{"compound": "Hf2ZrNiPd3As4", "space_group": "Pm", "method": "r²SCAN", "Ni NQCC (absolute value) [MHz]": 15.8, "highest Ni NQR frequency [MHz]": 8.04}
{"compound": "TiTaNb", "space_group": "Fmm2", "method": "r²SCAN", "formation energy [eV per atom]": 0.04}
{"compound": "Y₅BiTe₅", "space_group": "No. 12", "method": "r2SCAN+rVV10", "elastic constant C44 [GPa]": 20.4, "elastic constant C55 [GPa]": 44.9, "elastic constant C66 [GPa]": 20.8, "elastic constant C15 [GPa]": -16.6, "elastic constant C25 [GPa]": 0.8, "elastic constant C35 [GPa]": 17.6}
{"compound": "ordered Ta₀.₅Nb₀.₅Ir", "space_group": "No. 123", "method": "r²SCAN", "worst-axis ρ0λ [×10⁻¹⁶ Ω m²]": 6.47}